First-principles data

With r2SCAN+rVV10, we obtain for copper(II) bromide (P2_1/c) a density of 5.14 g/cm³ and a cohesive energy of 2.76 eV/atom. Experiment gives CuBr2 (C2/m) a cohesive energy of 2.27 eV per atom (heats of formation). Experiment gives CuBr2 (monoclinic, C2/m) a density of 4.77 g/cm³ (298 K).
Calculations on MgGaBO4 (I-4) with DFT-r2SCAN yield a density of 3.79 g/cm³.
With DFT-r2SCAN, we obtain for Rb8LaFe (P-3m1) a density of 2.00 g/cm³, an energy above competing phases of 101 meV/atom, a cohesive energy of 1.36 eV/atom and a states at Fermi level of 0.72 per eV per atom.
Calculations on BaIn2O4 (Fd-3m) with r2SCAN+rVV10 yield a density of 6.43 g/cm³, an energy above competing phases of 85 meV/atom and a cohesive energy of 4.86 eV/atom.
With DFT-PBE, we obtain for BaCdO2 (I-42d) a density of 6.05 g/cm³, an energy above competing phases of 71 meV/atom and a cohesive energy of 3.97 eV/atom.
Calculations on RaS·2H2O (P4mm) with r2SCAN+rVV10 yield a density of 4.67 g/cm³, an energy above competing phases of -32 meV/atom and a cohesive energy of 3.88 eV/atom.
With DFT-r2SCAN, we obtain for FeSbAs (Pmn2_1) (non-spin-polarized) a density of 8.04 g/cm³ and a cohesive energy of 3.33 eV/atom.
Calculations on chalcopyrite copper gallium sulfide with DFT-r2SCAN yield a density of 4.41 g/cm³, an energy above competing phases of -68 meV/atom and a cohesive energy of 3.87 eV/atom. Experiment gives it a density of 4.4 g/cm³ (gallite, calculated from lattice constants, X-ray cell).
Calculations on Rb2AgGaF6 (Fm-3m) with DFT-r2SCAN yield a density of 4.82 g/cm³, an energy above competing phases of -26 meV/atom and a cohesive energy of 3.94 eV/atom.
With DFT-r2SCAN, we obtain for Cs2CrO3 (Cmcm) a density of 5.27 g/cm³ and a cohesive energy of 4.15 eV/atom.
Calculations on NaBTeO5 (P-1) with DFT-r2SCAN yield a density of 4.96 g/cm³ and a cohesive energy of 4.66 eV/atom.
Calculations on Cs2MnO3 (Cmcm) with r2SCAN+U yield a density of 4.53 g/cm³.
With DFT-r2SCAN, we obtain for MgNi3B2 (P6_222) a density of 6.26 g/cm³, an energy above competing phases of -118 meV/atom, a cohesive energy of 5.07 eV/atom and a states at Fermi level of 0.21 per eV per atom.
Calculations on CdVI4 (Cm) with DFT-PBEsol yield a density of 4.68 g/cm³.
With DFT-PBE, we obtain for LiBOF2 (Pna2_1) a density of 2.14 g/cm³ and a cohesive energy of 5.40 eV/atom.
With r2SCAN+U+rVV10, we obtain for ZnMnCl4 (Fdd2) a density of 3.42 g/cm³ and an energy above competing phases of 38 meV/atom.